a free-standing (100) film of 6 cation layers cut from polar orthorhombic (Pca21) Hf0.5Zr0.5O2, polar axis c, Hf and Zr in alternate planes, at +1.5% biaxial strain, bare / HSE06 on r²SCAN+rVV10 geometries (remark: this method missed its lab check; it may have no barrier to the lower form; only metastable; the k-mesh can miss a band edge) / ionization energy from the bulk VBM at the positive polar surface 8.44 eV / bulk-referenced ionization potential of the negatively polarized surface 8.61 eV
Cu solute atom at the [11̄0]-axis Σ3 symmetric tilt CSL boundary on the (111) plane of bcc Mo, solute on the roomiest Mo site, 0.69 nm² of boundary per solute atom / r2SCAN (remark: this method missed its lab check) / E_seg vs. substitutional solute in bulk Mo (E_seg < 0: segregation favored) -0.58 eV
α-Al₂O₃, H in an interstitial position paired with an Al vacancy, lowest-energy structure taken separately for each charge / DD-r²SCAN (remark: the supercell may bias an open shell's anisotropy; not checked against measurements) / minimum principal component of the elastic dipole tensor, charge state -1, Fermi level at the valence band maximum (positive for expansion) 3.3 eV / intermediate principal double-force moment of the defect (elastic dipole, positive = expansive), charge -1, Fermi level at the top of the valence band 7.2 eV / highest elastic dipole principal value for the defect with charge -1, Fermi level at the top of the valence band (expansion positive) 8.5 eV
pristine TiN(100), reaction RuCp2 → C10H9Ru* + H* (by C-H scission, with the H going to the surface's N; RuCp2 = bis(cyclopentadienyl)ruthenium) at a full inhibitor layer of butylphosphonic acid (bound by BuPO3H2 → PC4H10O3* + ½ H2; 5.6 per nm²), 1.78 nm² supercell, gas pressure 10 Pa / transition-state theory on rev-vdW-DF2//r²SCAN+rVV10 (remark: not checked against measurements; a surface atom is drawn up, over an unknown barrier; from a constrained structure, not a true saddle; its electronic state is in doubt; the final products' energy is unknown; with estimated vibrations) / log10(net TOF / s⁻¹) at 150 °C, without competing reactions -169.9 / log10(net TOF / s⁻¹) at 250 °C, without competing reactions -137.4 / log10(net TOF / s⁻¹) at 350 °C, without competing reactions -115.2
InP [F4̄3m], under equibiaxial tensile strain in the (111) plane, relaxed along the normal / HSE06 on r²SCAN geometries (remark: not checked against measurements) / ideal biaxial strength estimated at the r2SCAN peak strain 12.6 GPa
polar orthorhombic (Pca21) ZrO₂ with Sc on 3.12% of the cation sites and V on 3.12% of the cation sites, zero stress, single Zr₃₀ScVO₆₄ SQS, single domain, axis 1 ∥ long axis, axis 3 ∥ P (fluorite reference) / r²SCAN+rVV10 (remark: not checked against measurements) / C44 81 GPa / C55 77 GPa / C66 113 GPa
an isolated pair of neutral V and Te atoms, lowest electronic state found, classical scattering by the repulsive part of the potential, by centre-of-mass energy / scalar-relativistic Hartree-Fock (remark: not checked against measurements) / cross section for momentum transfer at an energy of 100 eV 4.79 Å² / cross section for momentum transfer at an energy of 300 eV 2.92 Å² / cross section for momentum transfer at an energy of 1000 eV 1.48 Å² / cross section for momentum transfer at an energy of 3000 eV 0.764 Å²
single Mn adatom on one-layer WSe₂ / transition-state theory on rev-vdW-DF2 with r²SCAN+rVV10's prefactor (remark: the same calculation in r2SCAN+rVV10 missed its lab check on barriers) / k_hop per path along the easiest direction (T = 25 °C) 1e+11 s⁻¹
Ni₂Si [Pnma], V_Si–H complex, H neighboring 5 Ni, incl. Si vacancy formation, μ_H from H₂(g), μ_Si from pure Si / RPBE on rescaled r²SCAN geometries (remark: not checked against measurements) / E_sol (no ZPE) 1.87 eV / dissolution energy with r2SCAN zero-point correction 1.87 eV
the product complex of the gas-phase reaction Ru(EtCp)(dmpd) + SiH(NH2)3 → RuH(dmpd) + Si(NH2)3(cyclo[C(CH2CH3)CHCHCHCH]), singlet; second reactant: a molecular model of a hydride on nitride; surface modeled: silicon nitride; dmpd: 2,4-dimethylpentadienyl / ωB97X-D3(BJ) / entropy relative to the separated reactants at 298 K and 1 bar -213.9 J/(mol K) / r_Ru–N (extra reactant–reactant bond) 2.17 Å / Mayer bond order of the additional Ru–N bond between the two reactants 0.42 / overall charge on the first reactant's atoms by Hirshfeld (stockholder) partitioning -0.13 e
gas-phase reaction ScCp2(SiH3) → ScCp2 + SiH3 / a collision-limit estimate on CCSD(T)//PBE0-D3(BJ) (remark: not checked against measurements) / log10 of the upper limit to the high-pressure-limit rate constant (s⁻¹) at 200 °C -10.1 / log10 of the upper limit to the high-pressure-limit rate constant (s⁻¹) at 300 °C -5.2 / log10 of the upper limit to the high-pressure-limit rate constant (s⁻¹) at 400 °C -1.9
BN [F4̄3m], F in an interstitial position, [defect] = 1×10²⁰ cm⁻³, q = +1, ignoring scattering from mobile carriers / HSE06 (partly with r²SCAN force constants) + T-matrix and Boltzmann transport (remark: the same calculation in r2SCAN missed its lab check on dopants that give free carriers; the defect's scattering is probably a little low; from a small supercell, whose images affect the defect strongly) / phonon thermal conductivity degradation (T = 300 K) 44 % / excess thermal resistivity at 300 K 0.88 m K/kW
zinc-blende SiC (3C, F-43m) containing 4.5×10²⁰ B atoms/cm³ in place of 0.926% of the Si atoms, neutral dopants arranged periodically, fixed undoped r2SCAN cell, without spin-orbit interaction / TASK on r²SCAN geometries (remark: not checked against measurements) / impurity potential seen by holes 0.05 eV from EV at a crystal momentum transfer of 0.48 Å⁻¹ (rms matrix element × V_cell) 58 eV Å³
amorphous InGaZnO₄ surface with OH at an areal density of 6.9 nm⁻², intact adsorbed Si2Cl6, θ = 0.86 nm⁻² / r²SCAN on r²SCAN+rVV10 geometries (remark: one small patch, and a learned potential made the glass; the surface is metastable, as it has a lower form; at best metastable, as a reacted form is lower; a bond of the surface opens) / adsorbate-induced vacuum level shift relative to the adsorbate-free surface 0.70 eV
F atom loss from gas-phase PF₃⁻ to give PF₂⁻ / ωB97M-V//ωB97X-D3(BJ) (remark: not checked against measurements; the ion is at best metastable) / reaction energy for dissociation at 0 K 4.53 eV
initially bare NiO(100), after replacing 0.7 O per nm² by 2 Cl each, reaction O(surface) + Cl2(g) → 2 Cl(surface) + 1/2 O2(g), 1.38 nm² cell / HSE06//r²SCAN+rVV10 (remark: not checked against measurements) / mean ΔE_rxn from zero up to this coverage -0.25 eV
hydroxylated monoclinic ZrO2(-111), with 4.5 bridging OH per nm², carrying the product of O-H* + Ru(EtCp)2 → O-Ru(EtCp)* + EtCpH, reaction Ru(EtCp)* + H2 → RuH* + EtCpH, 1.33 nm² cell, gas at 10 Pa / transition-state theory on optB88-vdW//r²SCAN+rVV10 (remark: not checked against measurements; a lower path may exist; the precursor's own reaction is doubtful) / Ea(from adsorbed state, 250 °C) in the Arrhenius rate law 1.21 eV / log k (base 10, k in s⁻¹) for the surface reaction from the adsorbed state at 250 °C 1.3 / decadic logarithm of the reverse reaction rate constant, k in s⁻¹, at 250 °C 2.5 / log10 of the one-way (forward) rate per site in s⁻¹ at 250 °C, with no reverse reaction -8.7
dissociation of adsorbed Ru(CH₂CHCHCH₂) into adsorbed Ru(CH₂CHCCH₂) and H on Ru(101̄5) / rev-vdW-DF2 (remark: this method puts whole depositions too far uphill) / ΔrE for separately adsorbed species 0.14 eV
isolated system of one neutral iron atom and one neutral palladium atom, state: lowest found, energy reference: free atoms / scalar-relativistic PBE0 (remark: not checked against measurements) / energy relative to the separated atoms at R = 0.3 Å 7708.7 eV / energy relative to the separated atoms at R = 0.35 Å 5178.4 eV / energy relative to the separated atoms at R = 0.4 Å 3598.2 eV / energy relative to the separated atoms at R = 0.45 Å 2575.5 eV / energy relative to the separated atoms at R = 0.5 Å 1895.2 eV / energy relative to the separated atoms at R = 0.6 Å 1016.4 eV
the gas-phase reaction SeH(NHtBu) → SeH(NH2) + Me2C=CH2 / ωB97M-V//PBE0-D3(BJ) (remark: not checked against measurements; unsure, as CCSD(T) disagrees) / single-step barrier height in enthalpy at 298 K 284.8 kJ/mol / single-step barrier height in Gibbs free energy at 298 K and 1 bar 283 kJ/mol / single-step barrier height in Gibbs free energy at 500 K and 1 bar 282 kJ/mol / single-step barrier height in Gibbs free energy at 700 K and 1 bar 280 kJ/mol
polar orthorhombic (Pca21) ZrO2 with La on 6.25% of the cation sites and compensating vacancies on 1.56% of the O sites, with the dopants filling adjacent cation planes in turn, normal to the polar phase's c axis, stress-free, Zr30La2O63 cell, lowest unconstrained path found for polarization reversal in 32 formula units / r²SCAN+rVV10 / volume per cation at the transition state 34.67 Å3 / calculated band gap (at the transition state) 4.07 eV
the gas-phase dissociative electron attachment e⁻ + GeMe2(OMe) → GeMe(OMe)⁻ + CH3 / r²SCAN-D4//ωB97X-D3(BJ) (remark: not checked against measurements) / minimum energy thermochemically required for the reaction at 0 K 1.00 eV
α-cristobalite SiO₂(101) surface with a single-silanol density of 4.9 nm⁻², reaction O-Ta(NMe2)4* + H → O-Ta(NMe2)3* + HNMe2 (ligand's removal by a hydrogen atom; following O-H* + Ta(NMe2)5 → O-Ta(NMe2)4* + HNMe2; the grafted Ta is bonded to one O of the surface), 1.63 nm² simulation cell / r²SCAN+rVV10 (remark: not checked against measurements) / ΔE‡ measured from the infinitely separated reactants -0.49 eV
fluorinated bixbyite In2O3(111), with 3.4 F per nm², reaction In* + 3 F* + TMEDA(g) → In vacancy + InF3(TMEDA)(g) (TMEDA = tetramethylethylenediamine) at a top In atom (originally bonded to 3 O and 3 F), 1.78 nm² cell / r²SCAN+rVV10 (remark: not checked against measurements) / ΔE_rxn per atom removed (overall reaction) 4.10 eV